Simulation summary

Q: What does SevenNet-l3i5 (machine-learned potential) give for Ba2ZrTiO6 (space group Pmm2)?
A: The volume per atom is 14.5 Å³/atom.

Task: estimate the DFT-LDA result for ScY2InO6 (space group R3).
Answer: computed energy gap 3.86 eV

Q: What does PBE+D3(BJ) give for ordered MoSe1.5Te0.5 (space group P3m1) (-0.75% (0001) biaxial strain)?
A: The volume per atom is 20.5 Å³/atom.

Q: What does DFT (PBEsol) give for ordered Ta0.5Nb0.5Al3 (space group P4/mmm) (-0.5% (001) biaxial strain)?
A: The strain perpendicular to the (001) plane is 0.191 %.

Q: What does PBE+U give for Li2La2V3O10 (space group I4/mmm)?
A: The highest spin moment of any atom is 1.010 Bohr magnetons.

Q: What does DFT (PBEsol) give for Sc2AlGa3N6 (space group Cm)?
A: The computed energy gap is 1.91 eV.

Q: What does PET-OMat-S (machine-learned potential) give for NaSb (space group P4/mmm) (-1% (001) biaxial strain)?
A: The strain energy is 1.024 meV atom⁻¹ and the average in-plane stress (tensile positive) is -0.624 GPa.

Q: What does DFT (PBE) give for GeSi3O8 (space group C2) (-2.25% biaxial strain in the (001) plane)?
A: The cell parameter a is 7.044 Å, the cell parameter along the b axis is 7.041 Å, the lattice parameter c is 7.105 Å, the ρ_calc is 2.685 g/cm3, the average nearest-neighbor distance ⟨d_NN⟩ is 1.639 Å and the shortest bond length from Ge to its first coordination sphere is 1.754 Å.